Calculated properties

low-temperature 4H-MnO3Sr, (001) slab, outermost layer half a layer of SrO, subsurface O and Mn, from the bulk band edges | hybrid DFT (HSE06) | ionization potential: 6.87 eV
double perovskite Ca2MgO6W, (001) slab, outermost layer half a layer of Ca2O2, subsurface 2 O, from the bulk band edges | hybrid DFT (HSE06) | ionization potential: 5.67 eV
Ca2O8V3 (C2/m, no. 12), (100) slab, outermost layer Ca, subsurface 4 O, from the bulk band edges | hybrid DFT (HSE06) | ionization potential: 3.46 eV
ZnPt(CN)4 (P42/mcm), (100) surface, ending in half a plane of Zn over 2 N, from the bulk band edges | hybrid DFT (HSE06) | ionization potential: 8.55 eV
half-Heusler HfRhSb (F-43m, no. 216), (111) slab, outermost layer Sb, subsurface Rh, from the bulk band edges | DFT (r2SCAN) | ionization potential: 4.90 eV
half-Heusler IrSbTi (F-43m, no. 216), (111) slab, outermost layer Sb, subsurface Ir, from the bulk band edges | DFT (r2SCAN) | ionization potential: 4.89 eV
Ca2VO4 (Pbam), (010) surface, ending in CaO over O, from the bulk band edges | hybrid DFT (HSE06) | ionization potential: 4.34 eV
AgInMg2Se4 (Cm, no. 8), (001) slab, outermost layer Ag, subsurface Se, from the bulk band edges | hybrid DFT (HSE06) | ionization potential: 5.06 eV
ZrSi2O6 (C2/c), (11-1) surface, ending in O over Si, from the bulk band edges | hybrid DFT (HSE06) | ionization potential: 9.46 eV
ordered Cd0.5Zn0.5S (I-42d, no. 122), (110) slab, outermost layer S, subsurface CdZn, from the bulk band edges | hybrid DFT (HSE06) | ionization potential: 6.70 eV
AsSbTe3 (C2/m, no. 12), (100) slab, outermost layer Te, subsurface AsTe, from the bulk band edges | r2SCAN+rVV10 | ionization potential: 4.73 eV
AgBaFS (P4/nmm, no. 129), (100) slab, outermost layer AgBaFS, subsurface AgBaFS, from the bulk band edges | DFT (r2SCAN) | ionization potential: 4.29 eV
Ca10O24P6Te (P-3, no. 147), (10-11) slab, outermost layer O (out of CaO2), subsurface Ca (out of CaO), O (out of CaO), O, PO, CaO (out of CaO2) and PO2, from the bulk band edges | hybrid DFT (HSE06) | ionization potential: 5.91 eV
Cu2Ga2S3Se (C2, no. 5), (11-1) slab, outermost layer Cu, subsurface GaS2, from the bulk band edges | hybrid DFT (HSE06) | ionization potential: 5.89 eV
GeSb4Se7 (P-3m1, no. 164), (0001) slab, outermost layer Se, subsurface Sb, Se and Sb, from the bulk band edges | r2SCAN+rVV10 | ionization potential: 5.08 eV
C12H24Br2FeN24O6 (P-1, no. 2), (1-10) slab, outermost layer O (out of NO2), subsurface H (out of 3 H), H, H (out of 3 H), Br (out of BrO), O (out of BrO), 2 H (out of 3 H), 2 H (out of 3 H), H, NO (out of NO2) and C2N, from the bulk band edges | hybrid DFT (HSE06) | ionization potential: 5.95 eV
LiS2Sc (R-3m, no. 166), (0001) slab, outermost layer half a layer of Li, subsurface S, from the bulk band edges | hybrid DFT (HSE06) | ionization potential: 4.77 eV
S4Se2W3 (P3m1, no. 156), (0001) slab, outermost layer S, subsurface W, S, S, W, S and Se, from the bulk band edges | r2SCAN+rVV10 | ionization potential: 5.31 eV
N2SeZr2 (P63/mmc, no. 194), (10-10) slab, outermost layer half a layer of Se, subsurface ZrN, from the bulk band edges | hybrid DFT (HSE06) | ionization potential: 5.58 eV
α-O2Se, (201) slab, outermost layer O, subsurface Se, from the bulk band edges | r2SCAN+rVV10 | ionization potential: 7.69 eV
BaMg(CO3)2 (R-3m), (01-12) surface, ending in O over C, 2 O and BaMg, from the bulk band edges | DFT (r2SCAN) | ionization potential: 7.65 eV
BKLi2O3 (Pnma, no. 62), (011) slab, outermost layer Li, subsurface K, from the bulk band edges | hybrid DFT (HSE06) | ionization potential: 5.00 eV
BeSe2Zn (Pna21, no. 33), (100) slab, outermost layer BeSe2Zn, subsurface BeSe2Zn, from the bulk band edges | hybrid DFT (HSE06) | ionization potential: 6.36 eV
Cl4Zr (P2/c, no. 13), (110) slab, outermost layer Cl, subsurface Cl, from the bulk band edges | hybrid DFT (HSE06) | ionization potential: 8.88 eV